ordered Hf2.5Ti0.5MoN4 [P2/m] by SOGGA (remark: doubtful: the cell and its end members may not have kept one structure) -> Ti3MoN4–Hf3MoN4 mixing energy (R-3m endmembers as reference) 5.150 meV/atom
ordered Hf1.5Ti1.5MoN4 [P2/m] by PET-OMat-S (machine-learned potential) (remark: doubtful: the cell and its end members may not have kept one structure) -> Ti3MoN4–Hf3MoN4 mixing energy (R-3m endmembers as reference) 15.81 meV/atom